First-principles data

* Ag15InGaP15N32 in I-4, #82: r2SCANh ρ_calc 6.34 g/cc
* SrZr4Tc3Bi in P4/nmm, #129: r²SCAN ρ_calc 7.81 g/cc, decomposition energy (negative if stable) -15 meV atom⁻¹, cohesive energy per atom 5.61 eV per atom, density of states at the Fermi energy 0.60 per eV per atom
* Ag2BeGa2O5 in R3m, #160: r²SCAN ρ_calc 6.75 g/cc, decomposition energy (negative if stable) 34 meV atom⁻¹, cohesive energy per atom 4.62 eV per atom
* MgSnO3 in R3c, #161: r²SCAN ρ_calc 5.70 g/cc, decomposition energy (negative if stable) 6 meV atom⁻¹, cohesive energy per atom 5.01 eV per atom
* Ti5Si3Te in P21/c, #14: r²SCAN ρ_calc 5.10 g/cc, decomposition energy (negative if stable) 27 meV atom⁻¹, cohesive energy per atom 5.21 eV per atom, density of states at the Fermi energy 0.57 per eV per atom
* InMo3O6 in P21/m: r2SCAN+rVV10 ρ_calc 5.88 g/cc, cohesive energy per atom 5.59 eV per atom, density of states at the Fermi energy 0.185 per eV per atom
* TiO2 in C2/m: r²SCAN ρ_calc 3.44 g/cc, decomposition energy (negative if stable) 80 meV atom⁻¹, cohesive energy per atom 6.70 eV per atom; vs experiment: TiO2 (phase not stated): cohesive energy 458 kcal/mol (experimental atomization energy); TiO2 (tetragonal): density 4.26 g/cm³ (colourless tetragonal form)
* LaTi2Bi2O2 in P4/nmm, #129: r2SCAN+rVV10 ρ_calc 7.81 g/cc, decomposition energy (negative if stable) 87 meV atom⁻¹, cohesive energy per atom 5.48 eV per atom, density of states at the Fermi energy 0.31 per eV per atom